Simulation summary

KIF2 (P63/mmc)
functional: HSE06 hybrid DFT
volume: 27 Å³/atom

MgWSe4 (C2/c)
functional: GW (G0W0 from HSE06)
calculated band-gap energy: 0.9 eV

ordered Na2LiP0.5Sb0.5 (Amm2)
functional: DFT-LDA
electron effective mass: 0.11 m_0

SrHfPt2 (P4/mmm)
functional: GGA-PBEsol
E_form: -0.9 eV atom⁻¹